Relaxed structures from a DFT study of Al on Ge's site next to Ga on Ge's site in GeO2 (P42/mnm)

They can include metastable forms and reference structures, such as a clean host or a free molecule. Learned potentials proposed many of the starting structures, and made any amorphous part.

A periodic cell (AlGaGe46O96, charge -2), relaxed in r2SCAN:
144
Lattice="0 8.8232 8.6103 8.8232 0 -8.6103 0 8.8232 -8.6103" pbc="T T T"
O 7.469 7.47 -14.353
O 7.968 5.266 -12.914
O 5.266 7.968 -12.914
O 7.949 9.666 -12.911
Ge 6.619 11.023 -12.916
Ge 8.82 4.411 -11.475
O 7.471 7.471 -11.483
Ge 4.411 8.821 -11.475
O 5.762 10.173 -11.48
O 7.477 11.881 -11.483
O 5.288 12.389 -10.06
O 7.963 5.275 -10.043
Ge 6.617 6.617 -10.048
O 5.275 7.963 -10.043
O 3.574 9.67 -10.05
O 7.969 9.68 -10.047
Ge 6.617 11.032 -10.047
O 7.968 14.081 -10.049
O 7.458 3.068 -8.614
Ge 4.412 4.413 -8.61
Ge 8.816 4.408 -8.602
O 5.762 5.762 -8.615
O 3.067 7.459 -8.614
O 7.476 7.477 -8.615
Ge 4.407 8.816 -8.602
Ge 8.821 8.821 -8.61
O 5.774 10.17 -8.614
O 7.479 11.883 -8.61
O 7.964 0.86 -7.172
Ge 6.651 2.174 -7.173
O 5.268 3.55 -7.176
O 3.55 5.269 -7.176
O 7.945 5.293 -7.175
Ge 6.617 6.617 -7.173
Ge 2.173 6.652 -7.174
O 5.293 7.946 -7.175
O 0.859 7.964 -7.172
O 3.6 9.639 -7.174
O 7.969 9.68 -7.172
Ga 2.19 11.013 -7.194
Ge 6.61 11.033 -7.175
O 5.269 12.376 -7.173
O 7.969 14.08 -7.174
Ge 6.624 15.448 -7.19
Ge 0.019 8.843 -5.769
O 5.748 1.353 -5.736
O 3.058 3.059 -5.738
O 7.457 3.071 -5.731
Ge 4.412 4.413 -5.748
Ge 8.818 4.413 -5.749
O 1.352 5.749 -5.736
O 5.76 5.761 -5.732
O 3.07 7.458 -5.731
O 7.474 7.475 -5.732
Ge 4.412 8.819 -5.749
Ge 8.821 8.822 -5.728
O 1.334 10.157 -5.686
O 5.773 10.171 -5.736
O 3.078 11.902 -5.695
O 7.478 11.884 -5.74
Ge 4.39 13.214 -5.732
O 5.758 14.582 -5.748
O 3.556 0.854 -4.304
Ge 2.206 2.206 -4.293
O 0.854 3.557 -4.304
O 5.264 3.554 -4.306
O 3.553 5.265 -4.306
O 7.964 5.27 -4.307
Ge 2.199 6.619 -4.306
Ge 6.616 6.617 -4.296
O 0.842 7.949 -4.301
O 5.269 7.965 -4.307
O 3.563 9.67 -4.304
O 7.969 9.679 -4.3
Ge 2.206 11.03 -4.327
Ge 6.619 11.03 -4.303
O 0.847 12.387 -4.304
O 5.284 12.391 -4.295
O 3.567 14.108 -4.295
Ge 6.616 15.439 -4.318
O 3.06 3.06 -2.868
Ge 4.409 4.409 -2.872
O 1.349 5.762 -2.87
O 5.762 5.763 -2.866
O 3.057 7.477 -2.872
O 7.467 7.467 -2.87
Ge 0 8.824 -2.881
Ge 4.411 8.826 -2.876
O 1.35 10.174 -2.868
O 5.749 10.18 -2.877
O 3.059 11.882 -2.868
O 7.47 11.892 -2.874
Ge 0.002 13.234 -2.876
Ge 4.41 13.234 -2.861
O 1.356 14.573 -2.877
O 5.764 14.587 -2.872
O 3.068 16.293 -2.874
Ge 2.195 2.195 -1.403
O 0.846 3.574 -1.44
O 3.565 5.289 -1.449
Ge 2.209 6.617 -1.436
Ge 6.625 6.625 -1.416
O 0.856 7.97 -1.437
O 5.257 7.969 -1.439
O 3.551 9.678 -1.435
O 7.944 9.67 -1.448
Ge 2.205 11.028 -1.441
Ge 6.644 10.997 -1.437
O 0.854 12.375 -1.435
O 5.268 12.373 -1.434
O 3.55 14.092 -1.434
Ge 2.173 15.468 -1.437
O 0.847 16.768 -1.448
O 1.339 1.339 -0.063
O 3.092 3.092 -0.054
Al 0.019 0.02 -0.008
Ge 4.393 4.394 -0.007
O 5.746 5.746 0
O 1.347 5.775 -0.004
O 3.06 7.479 0.001
O 7.462 7.462 0.001
Ge 4.415 8.828 -0.001
O 1.348 10.172 0.001
O 5.751 10.174 0.001
O 3.057 11.881 0
Ge 0.004 13.239 -0.001
O 1.351 14.575 0.001
O 0.815 3.601 1.437
O 3.552 5.269 1.438
Ge 2.209 6.611 1.435
O 0.856 7.97 1.438
O 5.256 7.97 1.436
O 3.549 9.68 1.436
Ge 2.205 11.028 1.437
O 0.856 12.373 1.436
O 1.347 5.774 2.874
O 3.06 7.478 2.87
Ge 4.411 8.825 2.871
O 1.35 10.174 2.873
Ge 0.001 13.235 2.871
Ge 2.206 6.62 4.308
O 0.856 7.969 4.31
O 1.354 10.178 5.735
Ge 0.001 8.825 5.775

A periodic cell (AlGaGe46O96, net moment 2 μB), relaxed in HSEsol:
144
Lattice="0 8.7437 8.5478 8.7437 0 -8.5478 0 8.7437 -8.5478" pbc="T T T"
O 7.372 7.373 -14.253
Ge 8.66 8.661 -14.274
O 7.899 9.588 -12.837
Ge 8.734 4.365 -11.399
O 7.409 7.409 -11.403
Ge 4.364 8.735 -11.399
O 5.702 10.076 -11.399
O 7.412 11.765 -11.404
Ge 8.739 13.11 -11.395
O 7.901 5.22 -9.972
Ge 6.567 6.567 -9.967
O 5.219 7.901 -9.972
O 3.5 9.588 -9.965
O 7.897 9.593 -9.976
Ge 6.556 10.929 -9.975
O 5.238 12.276 -9.995
O 7.888 13.954 -9.975
O 5.701 10.08 -8.551
O 7.403 3.036 -8.546
Ge 4.376 4.376 -8.545
Ge 8.733 4.373 -8.54
O 5.715 5.715 -8.548
O 3.035 7.403 -8.546
O 7.41 7.411 -8.549
Ge 4.372 8.733 -8.54
Ge 8.742 8.742 -8.544
O 7.401 11.774 -8.548
Ge 8.74 13.115 -8.546
O 7.371 16.115 -8.54
O 7.913 0.86 -7.113
Ge 6.574 2.169 -7.121
O 5.225 3.522 -7.123
O 3.521 5.226 -7.123
O 7.888 5.235 -7.123
Ge 2.169 6.575 -7.121
Ge 6.558 6.558 -7.121
O 0.86 7.914 -7.113
O 5.234 7.889 -7.123
O 3.512 9.56 -7.122
O 7.889 9.59 -7.12
Ge 6.549 10.929 -7.123
Ga 2.3 11.044 -7.133
O 5.201 12.254 -7.123
O 7.881 13.952 -7.122
Ge 6.528 15.272 -7.143
O 5.706 1.329 -5.697
O 3.035 3.035 -5.705
O 7.399 3.041 -5.693
Ge 4.376 4.377 -5.709
Ge 8.735 4.376 -5.707
O 1.329 5.706 -5.697
O 5.713 5.714 -5.694
O 3.04 7.399 -5.693
O 7.408 7.408 -5.694
Ge 4.375 8.735 -5.707
Ge 8.742 8.742 -5.689
O 5.7 10.082 -5.695
O 7.4 11.775 -5.699
Ge 4.375 13.119 -5.681
Ge 8.737 13.111 -5.7
O 5.698 14.443 -5.699
O 1.315 10.059 -5.641
O 3.063 11.807 -5.611
Ge 6.548 2.187 -4.278
O 5.226 3.529 -4.283
O 3.529 5.226 -4.283
O 7.901 5.215 -4.273
Ge 2.186 6.548 -4.278
Ge 6.565 6.566 -4.272
O 0.844 7.899 -4.29
O 5.214 7.902 -4.273
O 3.493 9.589 -4.285
O 7.897 9.594 -4.267
Ge 6.558 10.927 -4.27
O 0.845 12.237 -4.285
O 5.238 12.281 -4.253
O 3.537 13.982 -4.253
O 7.886 13.962 -4.274
Ge 6.543 15.287 -4.265
O 5.218 16.63 -4.274
Ge 2.245 10.989 -4.208
O 3.053 3.054 -2.895
Ge 4.39 4.39 -2.863
O 1.332 5.703 -2.851
O 5.716 5.716 -2.857
O 3.021 7.413 -2.857
Ge 0.007 8.751 -2.855
O 5.69 10.083 -2.853
O 1.339 14.435 -2.853
O 7.406 7.407 -2.847
Ge 4.365 8.739 -2.847
O 1.349 10.093 -2.841
O 3.052 11.796 -2.801
O 7.405 11.778 -2.848
Ge 4.388 13.133 -2.828
O 5.716 14.46 -2.834
O 3.034 16.149 -2.848
Ge 2.236 2.236 -1.489
O 0.844 3.501 -1.417
O 3.532 5.238 -1.448
Ge 2.185 6.556 -1.428
Ge 6.558 6.559 -1.423
O 0.849 7.897 -1.429
O 5.21 7.888 -1.427
O 3.517 9.589 -1.421
O 7.893 9.596 -1.422
Ge 2.182 10.926 -1.399
Ge 6.573 10.907 -1.423
O 0.845 12.261 -1.421
O 5.231 12.268 -1.414
O 3.524 13.975 -1.414
Ge 2.162 15.317 -1.423
O 0.852 16.637 -1.421
O 1.311 1.311 -0.069
O 3.066 3.067 -0.095
Ge 4.372 4.373 -0.018
O 1.336 5.701 -0.003
O 5.686 5.687 -0.011
O 3.03 7.402 0
Ge 4.371 8.741 0.001
Al 8.666 8.666 -0.005
O 1.333 10.077 0.009
O 5.709 10.072 0.005
O 3.033 11.777 0.008
O 1.328 14.453 0.005
O 0.816 3.513 1.425
O 3.51 5.201 1.425
Ge 2.185 6.55 1.425
O 0.845 7.89 1.428
O 5.208 7.882 1.426
O 3.519 9.588 1.425
Ge 2.187 10.931 1.426
O 0.844 12.264 1.425
O 3.031 7.4 2.849
Ge 4.366 8.737 2.848
O 1.335 10.079 2.842
O 1.338 5.7 2.853
Ge 2.183 6.558 4.278
O 0.85 7.898 4.281
O 3.523 9.588 4.27
Ge 2.183 10.928 4.252
O 0.844 12.267 4.27
Ge 0.008 8.752 5.728
O 1.353 10.097 5.685

A periodic cell (AlGaGe46O96, charge -1, net moment 1 μB), relaxed in HSEsol:
144
Lattice="0 8.7437 8.5478 8.7437 0 -8.5478 0 8.7437 -8.5478" pbc="T T T"
O 7.405 7.406 -14.252
O 7.895 5.22 -12.819
Ge 6.563 6.564 -12.826
O 5.219 7.896 -12.819
O 7.879 9.581 -12.816
Ge 6.557 10.922 -12.821
Ge 8.738 4.366 -11.395
O 7.406 7.406 -11.393
Ge 4.365 8.739 -11.395
O 5.695 10.082 -11.392
O 7.405 11.773 -11.397
Ge 8.743 13.116 -11.398
O 7.901 5.22 -9.97
Ge 6.558 6.558 -9.972
O 5.22 7.902 -9.97
O 3.504 9.588 -9.96
O 7.893 9.591 -9.972
Ge 6.558 10.931 -9.972
O 5.231 12.272 -9.985
O 7.889 13.955 -9.973
O 5.711 5.712 -8.55
O 7.408 7.408 -8.55
O 7.395 3.045 -8.549
Ge 4.373 4.374 -8.545
Ge 8.733 4.38 -8.534
O 3.045 7.395 -8.549
Ge 4.38 8.733 -8.534
Ge 8.742 8.743 -8.546
O 5.712 10.08 -8.55
O 7.405 11.776 -8.545
O 5.687 14.432 -8.545
O 7.371 16.115 -8.544
O 7.903 0.86 -7.129
Ge 6.583 2.163 -7.121
O 5.224 3.52 -7.123
O 3.52 5.224 -7.123
O 7.882 5.242 -7.117
Ge 2.163 6.584 -7.121
Ge 6.558 6.559 -7.119
O 0.859 7.904 -7.129
O 5.241 7.882 -7.117
O 3.541 9.555 -7.133
O 7.893 9.592 -7.119
Ge 6.551 10.931 -7.12
Ga 2.233 10.977 -7.08
O 5.211 12.259 -7.118
O 7.89 13.954 -7.121
Ge 6.55 15.294 -7.125
O 5.7 1.337 -5.696
O 3.034 3.034 -5.703
O 7.396 3.04 -5.69
Ge 4.376 4.377 -5.706
Ge 8.739 4.366 -5.701
O 1.337 5.701 -5.696
O 5.712 5.712 -5.692
O 3.039 7.397 -5.69
O 7.411 7.411 -5.691
Ge 4.365 8.74 -5.701
Ge 8.742 8.742 -5.687
Ge 0.025 8.769 -5.722
O 5.711 10.079 -5.693
O 7.408 11.776 -5.697
Ge 4.366 13.11 -5.68
Ge 8.742 13.116 -5.698
O 5.706 14.45 -5.696
O 1.331 10.075 -5.645
O 3.067 11.811 -5.615
O 5.225 3.527 -4.278
O 3.526 5.225 -4.278
O 7.892 5.224 -4.272
Ge 2.178 6.558 -4.273
Ge 6.566 6.566 -4.269
O 0.837 7.879 -4.268
O 5.224 7.893 -4.272
O 3.528 9.585 -4.266
O 7.902 9.596 -4.264
Ge 2.183 10.927 -4.271
Ge 6.559 10.929 -4.269
O 0.84 12.273 -4.266
O 5.245 12.283 -4.255
O 3.538 13.989 -4.255
Ge 2.185 15.303 -4.269
O 3.052 3.053 -2.883
Ge 4.388 4.388 -2.858
Ge 0 8.744 -2.856
Ge 4.372 8.743 -2.85
O 1.338 5.696 -2.844
O 5.713 5.713 -2.849
O 3.029 7.405 -2.849
O 7.405 7.406 -2.839
O 1.336 10.08 -2.838
O 5.705 10.083 -2.849
O 3.033 11.777 -2.837
O 7.41 11.781 -2.847
Ge 4.372 13.116 -2.837
O 1.338 14.449 -2.848
O 5.715 14.459 -2.845
O 3.037 16.154 -2.847
Ge 2.238 2.238 -1.465
O 0.844 3.504 -1.412
O 3.528 5.231 -1.437
Ge 2.187 6.558 -1.424
Ge 6.551 6.552 -1.413
O 0.847 7.894 -1.424
O 5.211 7.89 -1.425
O 3.52 9.589 -1.422
O 7.892 9.597 -1.42
Ge 2.186 10.93 -1.424
Ge 6.575 10.909 -1.422
O 0.845 12.264 -1.422
O 5.223 12.264 -1.42
O 3.519 13.968 -1.42
Ge 2.165 15.319 -1.422
O 0.853 16.637 -1.42
O 1.299 1.3 -0.071
O 3.051 3.051 -0.056
Ge 4.362 4.362 -0.005
O 1.336 5.712 -0.002
O 3.032 7.406 0.003
Ge 4.372 8.744 0.001
Al 8.662 8.663 0.001
O 1.335 10.079 0.001
O 5.704 10.078 0.003
O 3.032 11.777 0.001
Ge 0 13.116 0.001
O 1.333 14.448 0.003
O 0.81 3.541 1.415
O 3.514 5.212 1.43
Ge 2.187 6.551 1.428
O 0.848 7.894 1.429
O 5.21 7.89 1.427
O 3.518 9.591 1.425
Ge 2.186 10.93 1.421
O 0.847 12.262 1.425
Ge 4.372 8.743 2.849
O 1.336 10.08 2.844
O 1.335 5.711 2.854
O 3.032 7.408 2.851
O 0.852 7.902 4.284
O 3.521 9.592 4.273
Ge 2.183 10.928 4.259
O 0.848 12.265 4.273
Ge 0.008 8.752 5.733
O 1.355 10.099 5.694

A periodic cell (AlGaGe46O96, charge -2), relaxed in HSEsol:
144
Lattice="0 8.7437 8.5478 8.7437 0 -8.5478 0 8.7437 -8.5478" pbc="T T T"
O 7.403 7.403 -14.248
O 7.895 5.22 -12.821
O 5.219 7.896 -12.821
O 7.875 9.579 -12.817
Ge 6.559 10.923 -12.823
Ge 8.741 4.372 -11.392
O 7.404 7.405 -11.399
Ge 4.371 8.741 -11.392
O 5.709 10.08 -11.397
O 7.41 11.774 -11.399
O 7.891 5.229 -9.97
Ge 6.557 6.558 -9.975
O 5.228 7.891 -9.97
O 3.541 9.584 -9.978
O 7.897 9.593 -9.975
Ge 6.558 10.933 -9.974
O 5.242 12.277 -9.986
O 7.896 13.955 -9.976
O 7.391 3.043 -8.552
O 5.708 5.709 -8.552
O 3.042 7.391 -8.552
O 7.41 7.41 -8.552
O 5.722 10.077 -8.552
Ge 4.372 4.373 -8.548
Ge 8.737 4.368 -8.54
Ge 4.367 8.738 -8.54
Ge 8.742 8.742 -8.548
O 7.412 11.777 -8.547
O 7.888 0.853 -7.116
Ge 6.589 2.156 -7.122
O 5.221 3.517 -7.123
O 3.517 5.222 -7.123
O 7.873 5.246 -7.123
Ge 2.156 6.589 -7.122
Ge 6.557 6.558 -7.121
O 0.853 7.888 -7.116
O 5.246 7.874 -7.123
O 3.568 9.553 -7.122
O 7.897 9.593 -7.12
Ga 2.169 10.913 -7.142
Ge 6.551 10.933 -7.123
O 5.223 12.265 -7.121
O 7.896 13.954 -7.122
Ge 6.565 15.309 -7.138
O 5.694 1.341 -5.694
O 3.032 3.032 -5.696
O 7.39 3.045 -5.689
Ge 4.372 4.373 -5.706
Ge 8.739 4.373 -5.707
O 1.34 5.695 -5.694
O 5.707 5.708 -5.691
O 3.045 7.39 -5.689
O 7.408 7.408 -5.691
Ge 4.372 8.739 -5.707
Ge 8.742 8.742 -5.687
Ge 0.017 8.761 -5.727
O 5.72 10.078 -5.694
O 3.052 11.797 -5.652
O 7.411 11.777 -5.699
Ge 4.352 13.096 -5.691
O 5.706 14.45 -5.706
O 1.32 10.064 -5.642
O 3.523 0.847 -4.273
Ge 2.186 2.186 -4.262
O 0.847 3.524 -4.273
O 5.218 3.521 -4.274
O 3.521 5.218 -4.274
O 7.892 5.223 -4.276
Ge 2.179 6.559 -4.275
Ge 6.557 6.557 -4.265
O 0.835 7.876 -4.269
O 5.223 7.893 -4.276
O 3.53 9.584 -4.273
O 7.896 9.593 -4.269
Ge 2.186 10.93 -4.295
Ge 6.56 10.93 -4.271
O 0.84 12.274 -4.273
O 5.238 12.279 -4.264
O 3.534 13.982 -4.264
Ge 6.556 15.3 -4.286
Ge 4.369 4.37 -2.851
O 3.03 7.411 -2.851
Ge 0 8.745 -2.86
Ge 4.371 8.746 -2.855
O 5.695 10.088 -2.856
O 7.403 11.786 -2.853
Ge 0.002 13.115 -2.855
O 1.344 14.44 -2.856
O 5.711 14.455 -2.851
O 3.042 16.147 -2.853
O 3.033 3.034 -2.848
O 1.336 5.709 -2.849
O 5.709 5.71 -2.845
O 7.4 7.401 -2.85
O 1.337 10.081 -2.847
O 3.032 11.776 -2.847
Ge 4.37 13.114 -2.842
Ge 2.175 2.176 -1.394
O 0.84 3.541 -1.43
O 3.532 5.243 -1.439
Ge 2.188 6.558 -1.426
Ge 6.565 6.566 -1.407
O 0.849 7.897 -1.427
O 5.21 7.896 -1.429
O 3.518 9.592 -1.425
O 7.869 9.585 -1.441
Ge 2.185 10.929 -1.43
Ge 6.582 10.9 -1.427
O 0.847 12.262 -1.425
O 5.221 12.261 -1.424
O 3.517 13.966 -1.424
Ge 2.156 15.326 -1.427
O 0.841 16.614 -1.441
O 1.326 1.327 -0.063
O 3.065 3.066 -0.056
Al 0.017 0.018 -0.007
Ge 4.355 4.356 -0.007
O 1.333 5.722 -0.004
O 5.693 5.694 0
O 3.032 7.413 0.001
O 7.394 7.395 0.001
Ge 4.375 8.748 -0.001
O 1.335 10.079 0.001
O 5.697 10.083 0.001
O 3.03 11.775 0
Ge 0.003 13.12 -0.001
O 1.339 14.441 0.001
O 0.809 3.568 1.426
O 3.52 5.224 1.427
Ge 2.189 6.551 1.425
O 0.849 7.897 1.428
O 5.21 7.896 1.426
O 3.516 9.593 1.425
Ge 2.185 10.929 1.427
O 0.849 12.26 1.425
O 3.033 7.412 2.849
O 1.334 5.721 2.854
Ge 4.371 8.746 2.85
O 1.337 10.081 2.852
Ge 0.001 13.115 2.85
Ge 2.186 6.56 4.276
O 0.849 7.897 4.279
Ge 0.002 8.746 5.732
O 1.341 10.085 5.692
